- Tl2AgIrCl6 [P-3m1]: WC electron effective mass m* 1.11 m₀
- Zn2Cd2STe3 [C2, no. 5]: HSEsol+SOC electron effective mass m* 0.12 m₀
- MgSc2SiO6 [R-3, no. 148]: DFT (r2SCAN) electron effective mass m* 1.87 m₀
- NaScTiPbO6 [R3, no. 146]: SG4 electron effective mass m* 1.04 m₀
- Pb2SnSSe2 [I4mm, no. 107]: TASK electron effective mass m* 0.25 m₀
- Li2BeGeSe4 [I-4]: TM electron effective mass m* 0.66 m₀
- InAlO3 [R-3, no. 148]: TASK electron effective mass m* 0.35 m₀
- Li3Hg2In3Te8 [P-4, no. 81]: DFT (LDA) electron effective mass m* 0.10 m₀
- YLiSSe [Cmm2, no. 35]: DFT (r2SCAN) electron effective mass m* 0.52 m₀
- GaAl4PSb4 [R3m, no. 160]: WC (remark: doubtful: the gap is so narrow that the bands may be inverted) electron effective mass m* 0.09 m₀
- InAlBP3 [Cm]: DFT (LDA) electron effective mass m* 0.34 m₀
- SrCoO6I [P312, no. 149]: rMGGAC electron effective mass m* 3.26 m₀
- RbKCa2P2 [P4mm]: WC electron effective mass m* 0.28 m₀
- CaB2ZrO6 [R-3c, no. 167]: DFT (LDA) electron effective mass m* 1.79 m₀
- Ba2La2O2Se3 [C2/m]: hybrid DFT (HSE06) electron effective mass m* 0.61 m₀
- NaHg2GaTe4 [I-42m, no. 121]: HLE17 electron effective mass m* 0.09 m₀
- Co4P4SeS3 [R3, no. 146]: LDA+U electron effective mass m* 2.57 m₀
- Tl2AgRhH6 [P-3m1, no. 164]: HISS electron effective mass m* 0.46 m₀
- half-Heusler ZrNiGe [F-43m]: LDA (VWN) electron effective mass m* 0.67 m₀
- CsCu3Se2 [P-3m1, no. 164]: DFT (LDA) electron effective mass m* 0.47 m₀
- CdHgZn2Te4 [Amm2]: DFT (r2SCAN) electron effective mass m* 0.07 m₀
- Ga5As4Sb [I-4m2, no. 119]: DFT (r2SCAN) electron effective mass m* 0.04 m₀
- In2Al3GaP6 [P1, no. 1]: SCAN+rVV10 electron effective mass m* 0.34 m₀
- Ba2SrZn3O6 [C2, no. 5]: HISS electron effective mass m* 0.40 m₀
- YAgSSe [Cmm2, no. 35]: DFT (r2SCAN) electron effective mass m* 0.37 m₀
- LuTeH [P-6m2]: DFT (r2SCAN) (remark: doubtful) electron effective mass m* 0.29 m₀
- Zn3Cd3SeTe5 [P3m1, no. 156]: DFT-PBEsol (remark: doubtful: the gap is so narrow that the bands may be inverted) electron effective mass m* 0.07 m₀
- BaGaPO [P3m1, no. 156]: TM electron effective mass m* 0.30 m₀
- Ba3ZrSnPbO9 [P3m1, no. 156]: DFT (LDA) electron effective mass m* 0.30 m₀
- ZnSiSb2 [I-42d, no. 122]: MGGAC electron effective mass m* 0.37 m₀
- Na2HfI6 [R-3, no. 148]: r2SCAN+D3(BJ) (remark: doubtful) electron effective mass m* 1.65 m₀
- Rb3RhH6 [Fm-3m]: DFT (r2SCAN) electron effective mass m* 0.55 m₀